Relaxed structures from a DFT study of InMe3 adsorbed on AlN(10-10), with one NH2 on each top Al and one H on each top N

They can include metastable forms and reference structures, such as a clean host or a free molecule. Learned potentials proposed many of the starting structures, and made any amorphous part.

A slab (Al48C3H45InN60), relaxed in r2SCAN+rVV10 with the first 72 atoms held:
157
Lattice="10.556 0 0 -4.6852 8.7729 0 0 0 35" pbc="T T F"
H 1.182 0.505 5
H 3.92 1.971 5
H 6.657 3.428 5
H -1.161 4.895 5
H 1.577 6.352 5
H 4.315 7.818 5
H 2.739 0.37 5.476
H 5.476 1.83 5.475
H 8.215 3.294 5.476
H 0.396 4.754 5.475
H 3.135 6.218 5.476
H 5.872 7.679 5.476
N 1.778 0.233 5.77
N 4.515 1.695 5.77
N 7.253 3.156 5.771
N -0.566 4.62 5.77
N 2.173 6.081 5.771
N 4.91 7.544 5.77
H 8.093 1.277 6.665
H 0.274 2.738 6.665
H 3.012 4.201 6.665
H 5.75 5.662 6.665
H -2.068 7.125 6.665
H 0.67 8.586 6.665
Al 1.391 0.721 7.49
Al 4.128 2.183 7.49
Al 6.866 3.645 7.49
Al -0.952 5.107 7.49
Al 1.786 6.569 7.49
Al 4.524 8.031 7.49
N 8.298 0.921 7.607
N 0.48 2.384 7.607
N 3.218 3.846 7.607
N 5.955 5.308 7.607
N -1.863 6.77 7.607
N 0.875 8.232 7.607
N 3.023 0.95 8.423
N 5.761 2.412 8.423
N -2.057 3.875 8.423
N 0.681 5.337 8.423
N 3.418 6.799 8.423
N -4.4 8.261 8.423
Al 6.633 0.752 8.457
Al 9.371 2.214 8.457
Al 1.553 3.676 8.457
Al 4.29 5.138 8.457
Al 7.028 6.6 8.457
Al -0.79 8.062 8.457
Al 0.003 0.001 10.213
N 6.924 0.212 10.232
Al 2.741 1.463 10.213
N -0.894 1.674 10.232
Al 5.479 2.925 10.213
N 1.843 3.136 10.232
Al -2.339 4.387 10.213
N 4.581 4.598 10.232
Al 0.398 5.849 10.213
N -3.237 6.06 10.232
Al 3.136 7.311 10.213
N -0.499 7.522 10.232
Al 5.278 0.001 11.131
N 1.648 0.213 11.116
Al 8.016 1.463 11.131
N 4.386 1.676 11.116
Al 0.198 2.925 11.131
N 7.124 3.138 11.116
Al 2.936 4.387 11.131
N -0.695 4.6 11.116
Al 5.673 5.849 11.131
N 2.043 6.062 11.116
Al -2.145 7.311 11.131
N 4.781 7.524 11.116
Al 1.37 0.732 12.909
N 8.293 0.944 12.918
Al 4.107 2.195 12.906
N 0.476 2.405 12.921
Al 6.845 3.655 12.905
N 3.213 3.868 12.918
Al -0.972 5.118 12.904
N 5.951 5.33 12.921
Al 1.767 6.581 12.905
N -1.867 6.793 12.919
Al 4.503 8.044 12.906
N 0.871 8.254 12.92
Al 6.65 0.731 13.823
N 3.018 0.945 13.81
Al -1.171 2.19 13.824
N 5.752 2.404 13.805
Al 1.57 3.654 13.824
N -2.063 3.868 13.801
Al 4.304 5.116 13.823
N 0.674 5.329 13.801
Al -3.514 6.582 13.819
N 3.414 6.793 13.805
Al -0.776 8.043 13.819
N -4.408 8.254 13.81
Al -0.006 0.023 15.59
N 6.93 0.217 15.611
Al 2.725 1.481 15.589
N 9.659 1.667 15.612
Al 5.464 2.949 15.578
N 1.853 3.136 15.612
Al 8.199 4.408 15.573
N 4.575 4.597 15.611
Al 0.388 5.873 15.573
N -3.235 6.069 15.609
Al 3.121 7.335 15.579
N -0.505 7.527 15.609
N 1.662 0.185 16.443
N 4.397 1.655 16.438
N 7.127 3.125 16.418
N -0.68 4.571 16.405
N 2.05 6.051 16.418
N 4.789 7.502 16.438
Al 0.216 2.892 16.541
Al 5.688 5.816 16.539
Al -2.137 7.298 16.531
Al 0.614 8.743 16.54
Al 8.023 1.461 16.555
Al 2.934 4.38 16.556
H 1.438 0.604 17.365
H 4.273 1.947 17.41
H 6.949 3.529 17.351
H -0.825 4.841 17.378
H 1.813 6.423 17.351
H 4.617 7.767 17.41
N 0.517 2.328 18.232
N 6.021 5.247 18.245
N 0.9 8.15 18.245
N 8.151 1.139 18.333
N 3.131 4.092 18.333
N -1.865 6.786 18.318
H -2.319 5.896 18.527
H -0.873 6.669 18.528
H 5.217 4.732 18.604
H 1.774 8.534 18.605
H -0.271 2.047 18.799
H 1.188 2.827 18.799
H 8.773 0.544 18.861
H 3.276 3.243 18.86
H 3.211 1.271 19.048
H 7.68 1.748 18.988
H 2.891 4.823 18.989
H 6.251 5.925 18.962
H 0.208 8.335 18.962
H 5.77 8.288 19.037
C 3.249 1.032 20.113
C 5.94 8.116 20.103
H 5.328 7.277 20.436
In -2.448 7.87 20.355
H 4.284 1.069 20.456
H 10.311 0.24 20.64
H 2.676 1.793 20.648
H -2.133 5.345 21.413
H -0.556 6.152 21.387
C -1.618 6.29 21.601
H -1.719 6.521 22.662

A slab (Al48C3H45InN60), relaxed in r2SCAN+rVV10 with the first 72 atoms held:
157
Lattice="10.556 0 0 -4.6852 8.7729 0 0 0 35" pbc="T T F"
H 1.182 0.505 5
H 3.92 1.971 5
H 6.657 3.428 5
H -1.161 4.895 5
H 1.577 6.352 5
H 4.315 7.818 5
H 2.739 0.37 5.476
H 5.476 1.83 5.475
H 8.215 3.294 5.476
H 0.396 4.754 5.475
H 3.135 6.218 5.476
H 5.872 7.679 5.476
N 1.778 0.233 5.77
N 4.515 1.695 5.77
N 7.253 3.156 5.771
N -0.566 4.62 5.77
N 2.173 6.081 5.771
N 4.91 7.544 5.77
H 8.093 1.277 6.665
H 0.274 2.738 6.665
H 3.012 4.201 6.665
H 5.75 5.662 6.665
H -2.068 7.125 6.665
H 0.67 8.586 6.665
Al 1.391 0.721 7.49
Al 4.128 2.183 7.49
Al 6.866 3.645 7.49
Al -0.952 5.107 7.49
Al 1.786 6.569 7.49
Al 4.524 8.031 7.49
N 8.298 0.921 7.607
N 0.48 2.384 7.607
N 3.218 3.846 7.607
N 5.955 5.308 7.607
N -1.863 6.77 7.607
N 0.875 8.232 7.607
N 3.023 0.95 8.423
N 5.761 2.412 8.423
N -2.057 3.875 8.423
N 0.681 5.337 8.423
N 3.418 6.799 8.423
N -4.4 8.261 8.423
Al 6.633 0.752 8.457
Al 9.371 2.214 8.457
Al 1.553 3.676 8.457
Al 4.29 5.138 8.457
Al 7.028 6.6 8.457
Al -0.79 8.062 8.457
Al 0.003 0.001 10.213
N 6.924 0.212 10.232
Al 2.741 1.463 10.213
N -0.894 1.674 10.232
Al 5.479 2.925 10.213
N 1.843 3.136 10.232
Al -2.339 4.387 10.213
N 4.581 4.598 10.232
Al 0.398 5.849 10.213
N -3.237 6.06 10.232
Al 3.136 7.311 10.213
N -0.499 7.522 10.232
Al 5.278 0.001 11.131
N 1.648 0.213 11.116
Al 8.016 1.463 11.131
N 4.386 1.676 11.116
Al 0.198 2.925 11.131
N 7.124 3.138 11.116
Al 2.936 4.387 11.131
N -0.695 4.6 11.116
Al 5.673 5.849 11.131
N 2.043 6.062 11.116
Al -2.145 7.311 11.131
N 4.781 7.524 11.116
Al 1.371 0.732 12.909
N 8.296 0.945 12.92
Al 4.106 2.194 12.905
N 0.475 2.403 12.923
Al 6.846 3.656 12.905
N 3.21 3.866 12.919
Al -0.972 5.119 12.903
N 5.95 5.33 12.919
Al 1.767 6.581 12.905
N -1.869 6.793 12.919
Al 4.505 8.046 12.905
N 0.87 8.254 12.919
Al 6.648 0.732 13.818
N 3.016 0.945 13.813
Al -1.169 2.19 13.828
N 5.751 2.404 13.799
Al 1.567 3.652 13.825
N -2.061 3.865 13.799
Al 4.302 5.117 13.819
N 0.675 5.327 13.798
Al -3.515 6.581 13.82
N 3.417 6.796 13.799
Al -0.776 8.042 13.823
N -4.407 8.258 13.817
Al -0.007 0.022 15.595
N 6.931 0.22 15.604
Al 2.739 1.479 15.593
N 9.661 1.672 15.632
Al 5.459 2.947 15.573
N 1.841 3.124 15.621
Al -2.354 4.415 15.568
N 4.566 4.594 15.602
Al 0.388 5.878 15.571
N 7.311 6.065 15.605
Al 3.121 7.335 15.573
N -0.507 7.529 15.609
N 4.41 1.648 16.443
N 7.124 3.134 16.404
N -0.684 4.587 16.413
N 2.059 6.043 16.399
N 4.791 7.502 16.441
N 1.661 0.199 16.45
Al 8.002 1.468 16.543
Al 0.207 2.914 16.54
Al 2.927 4.377 16.545
Al 5.68 5.806 16.539
Al -2.139 7.281 16.546
Al 0.619 8.735 16.549
H 6.945 3.531 17.339
H 1.84 6.459 17.323
H 1.497 0.502 17.415
H 4.261 2.003 17.394
H -0.859 4.969 17.352
H 4.61 7.762 17.412
N 5.893 5.169 18.235
N 0.92 8.052 18.205
N 8.16 1.247 18.342
N 3.108 3.883 18.282
N -1.93 6.706 18.262
N 0.3 2.533 18.377
H 5.178 4.499 18.51
H -0.683 2.296 18.592
H -2.562 5.976 18.573
H 2.704 3.044 18.673
H 0.193 7.518 18.664
H 0.481 3.424 18.839
H 8.522 0.459 18.86
H 1.44 8.571 18.897
H 7.53 1.749 18.954
H 3.176 4.561 19.03
H 6.027 5.792 19.02
H -1.838 7.362 19.027
H 5.839 7.89 19.037
H 3.555 0.827 19.155
C 5.844 8.188 20.088
C 3.199 1.101 20.151
In 1.023 1.328 20.317
H 3.736 1.999 20.461
H 4.819 8.206 20.463
H 6.385 7.412 20.637
H 3.497 0.29 20.823
H -0.857 2.988 21.463
H 0.714 3.803 21.511
C 0.209 2.844 21.652
H 0.327 2.559 22.699

A slab (Al48C3H45InN60), relaxed in r2SCAN+rVV10 with the first 72 atoms held:
157
Lattice="10.556 0 0 -4.6852 8.7729 0 0 0 35" pbc="T T F"
H 1.182 0.505 5
H 3.92 1.971 5
H 6.657 3.428 5
H -1.161 4.895 5
H 1.577 6.352 5
H 4.315 7.818 5
H 2.739 0.37 5.476
H 5.476 1.83 5.475
H 8.215 3.294 5.476
H 0.396 4.754 5.475
H 3.135 6.218 5.476
H 5.872 7.679 5.476
N 1.778 0.233 5.77
N 4.515 1.695 5.77
N 7.253 3.156 5.771
N -0.566 4.62 5.77
N 2.173 6.081 5.771
N 4.91 7.544 5.77
H 8.093 1.277 6.665
H 0.274 2.738 6.665
H 3.012 4.201 6.665
H 5.75 5.662 6.665
H -2.068 7.125 6.665
H 0.67 8.586 6.665
Al 1.391 0.721 7.49
Al 4.128 2.183 7.49
Al 6.866 3.645 7.49
Al -0.952 5.107 7.49
Al 1.786 6.569 7.49
Al 4.524 8.031 7.49
N 8.298 0.921 7.607
N 0.48 2.384 7.607
N 3.218 3.846 7.607
N 5.955 5.308 7.607
N -1.863 6.77 7.607
N 0.875 8.232 7.607
N 3.023 0.95 8.423
N 5.761 2.412 8.423
N -2.057 3.875 8.423
N 0.681 5.337 8.423
N 3.418 6.799 8.423
N -4.4 8.261 8.423
Al 6.633 0.752 8.457
Al 9.371 2.214 8.457
Al 1.553 3.676 8.457
Al 4.29 5.138 8.457
Al 7.028 6.6 8.457
Al -0.79 8.062 8.457
Al 0.003 0.001 10.213
N 6.924 0.212 10.232
Al 2.741 1.463 10.213
N -0.894 1.674 10.232
Al 5.479 2.925 10.213
N 1.843 3.136 10.232
Al -2.339 4.387 10.213
N 4.581 4.598 10.232
Al 0.398 5.849 10.213
N -3.237 6.06 10.232
Al 3.136 7.311 10.213
N -0.499 7.522 10.232
Al 5.278 0.001 11.131
N 1.648 0.213 11.116
Al 8.016 1.463 11.131
N 4.386 1.676 11.116
Al 0.198 2.925 11.131
N 7.124 3.138 11.116
Al 2.936 4.387 11.131
N -0.695 4.6 11.116
Al 5.673 5.849 11.131
N 2.043 6.062 11.116
Al -2.145 7.311 11.131
N 4.781 7.524 11.116
Al 1.367 0.732 12.905
N 8.296 0.943 12.923
Al 4.107 2.193 12.905
N 0.473 2.405 12.92
Al 6.845 3.656 12.903
N 3.215 3.868 12.919
Al -0.972 5.119 12.905
N 5.951 5.332 12.919
Al 1.767 6.582 12.905
N -1.867 6.793 12.919
Al 4.503 8.042 12.91
N 0.874 8.256 12.919
Al 6.651 0.73 13.825
N 3.01 0.941 13.799
Al -1.168 2.191 13.828
N 5.756 2.404 13.798
Al 1.567 3.656 13.818
N -2.063 3.864 13.799
Al 4.306 5.119 13.823
N 0.677 5.332 13.799
Al -3.513 6.582 13.82
N 3.411 6.793 13.813
Al -0.773 8.045 13.819
N -4.409 8.257 13.817
Al 10.544 0.02 15.595
N 6.938 0.208 15.621
Al 2.727 1.487 15.573
N -0.889 1.675 15.632
Al 5.457 2.948 15.571
N 1.835 3.136 15.604
Al -2.357 4.413 15.568
N 4.583 4.609 15.609
Al 0.388 5.877 15.573
N -3.233 6.07 15.605
Al 3.12 7.32 15.593
N -0.484 7.534 15.602
N 1.659 0.192 16.441
N 4.391 1.65 16.399
N 7.127 3.121 16.413
N -0.694 4.597 16.404
N 2.051 6.026 16.443
Al 5.293 0.003 16.545
Al 8.022 1.45 16.54
Al 0.203 2.941 16.543
Al 2.955 4.345 16.55
Al 5.697 5.829 16.546
Al -2.111 7.283 16.538
N 4.784 7.505 16.45
H 4.167 2.065 17.323
H -0.923 4.967 17.339
H 1.544 0.487 17.412
H 6.907 3.479 17.353
H 1.839 6.347 17.394
H 4.624 7.81 17.415
N 3.356 3.714 18.204
N -1.7 6.752 18.235
N 0.299 2.687 18.342
N 6.06 5.336 18.262
N 0.919 8.35 18.282
N 8.288 1.162 18.377
H -0.746 6.974 18.51
H 9.031 1.848 18.591
H 7.018 5.454 18.573
H 4.204 4.023 18.662
H 1.841 8.22 18.672
H 7.447 1.505 18.84
H 0.755 1.95 18.86
H 2.636 3.572 18.898
H 0.231 3.491 18.953
H 5.464 5.624 19.028
H -2.293 6.986 19.02
H 0.319 8.671 19.03
H 3.223 6.285 19.143
H -3.916 8.331 19.052
C 3.194 6.726 20.142
C -4.175 8.487 20.101
In 4.205 8.666 20.318
H 1.058 0.579 20.482
H 2.149 6.774 20.455
H -3.828 7.607 20.65
H 3.706 6.026 20.809
H 6.987 1.5 21.518
H 8.522 2.379 21.454
C 8.067 1.405 21.651
H 8.251 1.157 22.698

The free adsorbate (C3H9In), relaxed in r2SCAN+rVV10:
13
C3H9In
In 0.006 -0.015 0.007
C 1.182 1.742 -0.479
H 2.144 1.738 0.033
H 0.643 2.653 -0.218
H 1.368 1.766 -1.555
C -2.117 -0.015 -0.442
H -2.603 0.832 0.043
H -2.602 -0.934 -0.115
H -2.267 0.095 -1.518
C 0.941 -1.741 0.927
H 1.991 -1.819 0.649
H 0.889 -1.639 2.013
H 0.428 -2.663 0.654
